Calculated properties

| Compound | Symmetry | System | Functional | Result |
|---|---|---|---|---|
| BaTaNbO6 | Cm | +0.75% uniaxial strain along [001] | DFT (LDA) | energy relative to the unstrained cell 0.393 meV/atom; uniaxial stress, positive in tension 1.068 GPa |
| MgMn₃Se₂Te₂ | No. 156 | pressure: 8 GPa | DFT (PBEsol) | density 5.978 g/cm³; mean distance to the nearest neighbour 2.405 Å; mean distance from the Mn site to its 4 nearest neighbours 2.422 Å |